First-principles data

RPBE-D3//r2SCAN+rVV10 gives NEt3 adsorbed on amorphous SiO2 with 4.1 F per nm² (coverage 0.69 per nm², intact) (remark: not checked against measurements; one small patch, and a learned potential made the glass; the surface is metastable, as it has a lower form) an adsorption energy (negative if bound) of -0.53 eV.